Calculated properties

Task: estimate the r2SCAN result for KTm₂Cu₃Se₅ [Cmcm, no. 63].
Answer: average Bader volume of K 20.8 Å³, average Bader volume of Tm 14.7 Å³, average Bader volume of Cu 14.6 Å³ and average Bader volume of Se 29.8 Å³

Q: What does r2SCAN give for Ba₃YIn₄ [P4/mmm, no. 123]?
A: The average Bader volume of Ba is 30.7 Å³, the average Bader volume of Y is 19.6 Å³ and the average Bader volume of In is 42.5 Å³.

Q: What does r2SCAN give for TmRu₃B₂ [P6/mmm, no. 191]?
A: The stiffness coefficient c11 is 379 GPa, the stiffness coefficient c12 is 197 GPa, the stiffness coefficient c13 is 148 GPa, the stiffness coefficient c33 is 433 GPa and the stiffness coefficient c44 is 125 GPa.

Q: What does r2SCAN give for SmYb₄O(BO₃)₃ [Cm, no. 8]?
A: The Sm 5d electron count per atom (filled states) is 1.2, the occupied Sm 5d band center relative to the valence band maximum is -6.98 eV, the Yb 5d electron count per atom (filled states) is 0.9, the occupied Yb 5d band center relative to the valence band maximum is -7.31 eV, the Yb 4f electron count per atom (filled states) is 13.8 and the occupied Yb 4f band center relative to the valence band maximum is -0.16 eV.

Q: What does r²SCAN+rVV10 give for C4H8AgN3S [P21/m]?
A: The in-plane electron effective mass is 4.0 m_0, the n-type DOS effective mass is 7.9 m_0, the Nc at 300 K is 5.5e+20 cm⁻³, the energy separation between the two lowest conduction bands is 0.00 eV, the hole effective mass is 11 m_0 and the in-plane hole mass is 12 m_0.

Q: What does r2SCAN give for RbNaBiF₆ [P3̄1c, no. 163]?
A: The Rb 4p electron count per atom (filled states) is 6.0, the occupied Rb 4p band center relative to the valence band maximum is -8.42 eV, the Bi 6s electron count per atom (filled states) is 1.5, the occupied Bi 6s band center relative to the valence band maximum is -8.15 eV, the Bi 6p electron count per atom (filled states) is 0.9 and the occupied Bi 6p band center relative to the valence band maximum is -4.82 eV.

Task: estimate the r²SCAN+rVV10 result for TlMnScTe₃ [Cmcm, no. 63].
Answer: Tl 6s electron count per atom (filled states) 1.9, occupied Tl 6s band center relative to the valence band maximum -4.89 eV, Tl 6p electron count per atom (filled states) 1.1, Mn 3d electron count per atom (filled states) 5.5, occupied Mn 3d band center relative to the valence band maximum -3.02 eV and Sc 3d electron count per atom (filled states) 1.7

Task: estimate the r²SCAN+rVV10 result for Cs₃Pb₂MgBr₉ [P3̄m1, no. 164].
Answer: me* (∥ ab) 0.30 m_0 and c-axis electron effective mass 0.63 m_0